{"formula": "tetragonal Ti4IrCu3", "sg": "P4mm", "xc": "PBEsol", "elastic stiffness constant C33 [GPa]": 202.4, "elastic stiffness constant C44 [GPa]": 98.79, "ν (Hill average)": 0.328, "polycrystalline longitudinal elastic wave velocity vl [km/s]": 5.387, "speed of sound (shear waves, polycrystal) [km/s]": 2.727, "elastic Debye temperature θD [K]": 376.4}
{"formula": "tetragonal La5LuIn2N2", "sg": "I4/mmm", "xc": "HSE06", "elastic stiffness constant C33 [GPa]": 138.3, "elastic stiffness constant C44 [GPa]": 53.93, "ν (Hill average)": 0.227, "polycrystalline longitudinal elastic wave velocity vl [km/s]": 4.419, "speed of sound (shear waves, polycrystal) [km/s]": 2.628, "elastic Debye temperature θD [K]": 292.4}
{"formula": "tetragonal La4N3", "sg": "I4/mmm", "xc": "PBEsol", "elastic stiffness constant C33 [GPa]": 189.3, "elastic stiffness constant C44 [GPa]": 51.44, "ν (Hill average)": 0.254, "polycrystalline longitudinal elastic wave velocity vl [km/s]": 5.000, "speed of sound (shear waves, polycrystal) [km/s]": 2.873, "elastic Debye temperature θD [K]": 348.0}
{"formula": "Ta4NiAl", "sg": "I422", "xc": "PBEsol", "elastic stiffness constant C33 [GPa]": 296.3, "elastic stiffness constant C44 [GPa]": 32.03, "Drude plasma energy ħω_p averaged over directions [eV]": 3.228, "ωp (basal plane) [eV]": 3.170, "unscreened plasma frequency along c [eV]": 3.343, "ρ0λ averaged over transport directions [10⁻¹⁶ Ω m²]": 11.42}
{"formula": "trigonal MgYIr2Ge2", "sg": "P-3m1", "xc": "PBEsol", "elastic stiffness constant C33 [GPa]": 169.5, "elastic stiffness constant C44 [GPa]": 56.46, "ν (Hill average)": 0.306, "polycrystalline longitudinal elastic wave velocity vl [km/s]": 4.414, "speed of sound (shear waves, polycrystal) [km/s]": 2.332, "elastic Debye temperature θD [K]": 300.9}
{"formula": "hexagonal NbRhNi", "sg": "P63/mmc", "xc": "PBEsol", "elastic stiffness constant C33 [GPa]": 473.8, "elastic stiffness constant C44 [GPa]": 61.17, "ν (Hill average)": 0.353, "polycrystalline longitudinal elastic wave velocity vl [km/s]": 5.898, "speed of sound (shear waves, polycrystal) [km/s]": 2.813, "elastic Debye temperature θD [K]": 394.0}
{"formula": "SrWS4", "sg": "I41/a", "xc": "PBE0+SOC", "elastic stiffness constant C33 [GPa]": 37.52, "elastic stiffness constant C44 [GPa]": 9.28, "ν (Hill average)": 0.358, "polycrystalline longitudinal elastic wave velocity vl [km/s]": 3.346, "speed of sound (shear waves, polycrystal) [km/s]": 1.573, "elastic Debye temperature θD [K]": 176.7}
{"formula": "rhombohedral Sc3As2", "sg": "R-3m", "xc": "HSE06", "elastic stiffness constant C33 [GPa]": 133.8, "elastic stiffness constant C44 [GPa]": 22.21, "ν (Hill average)": 0.322, "polycrystalline longitudinal elastic wave velocity vl [km/s]": 5.135, "speed of sound (shear waves, polycrystal) [km/s]": 2.632, "elastic Debye temperature θD [K]": 309.7}
{"formula": "tetragonal MgAg2SiS4", "sg": "I-42m", "xc": "PBEsol", "elastic stiffness constant C33 [GPa]": 84.17, "elastic stiffness constant C44 [GPa]": 23.83, "ν (Hill average)": 0.378, "polycrystalline longitudinal elastic wave velocity vl [km/s]": 4.858, "speed of sound (shear waves, polycrystal) [km/s]": 2.151, "elastic Debye temperature θD [K]": 261.6}
{"formula": "tetragonal TiTaSb", "sg": "I4/mmm", "xc": "PBEsol", "elastic stiffness constant C33 [GPa]": 285.5, "elastic stiffness constant C44 [GPa]": 31.08, "ν (Hill average)": 0.378}
{"formula": "trigonal Mg2Y3Sn", "sg": "P-3m1", "xc": "HSE06", "elastic stiffness constant C33 [GPa]": 124.2, "elastic stiffness constant C44 [GPa]": 28.51, "ν (Hill average)": 0.239, "polycrystalline longitudinal elastic wave velocity vl [km/s]": 4.605, "speed of sound (shear waves, polycrystal) [km/s]": 2.697, "elastic Debye temperature θD [K]": 298.3}
{"formula": "trigonal SnHfSSe3", "sg": "P3m1", "xc": "rVV10", "elastic stiffness constant C33 [GPa]": 38.59, "elastic stiffness constant C44 [GPa]": 9.29, "ν (Hill average)": 0.259}
{"formula": "tetragonal Mg4SSe2Te", "sg": "P-4m2", "xc": "PBEsol", "elastic stiffness constant C33 [GPa]": 51.54, "elastic stiffness constant C44 [GPa]": 20.14, "ν (Hill average)": 0.362, "polycrystalline longitudinal elastic wave velocity vl [km/s]": 4.503, "speed of sound (shear waves, polycrystal) [km/s]": 2.095, "elastic Debye temperature θD [K]": 234.8}
{"formula": "trigonal Ti3S2Se4", "sg": "P-3m1", "xc": "rVV10", "elastic stiffness constant C33 [GPa]": 46.44, "elastic stiffness constant C44 [GPa]": 13.60, "ν (Hill average)": 0.247}
{"formula": "tetragonal K2Mg2PAs", "sg": "P4mm", "xc": "PBEsol", "elastic stiffness constant C33 [GPa]": 44.67, "elastic stiffness constant C44 [GPa]": 14.71, "ν (Hill average)": 0.227, "polycrystalline longitudinal elastic wave velocity vl [km/s]": 4.779, "speed of sound (shear waves, polycrystal) [km/s]": 2.840, "elastic Debye temperature θD [K]": 318.2}
{"formula": "rhombohedral Ga4B3Sb7", "sg": "R3m", "xc": "PBEsol", "elastic stiffness constant C33 [GPa]": 151.8, "elastic stiffness constant C44 [GPa]": 37.80, "ν (Hill average)": 0.244, "Vickers hardness HV from an empirical formula [GPa]": 6.140, "polycrystalline longitudinal elastic wave velocity vl [km/s]": 4.545, "speed of sound (shear waves, polycrystal) [km/s]": 2.644}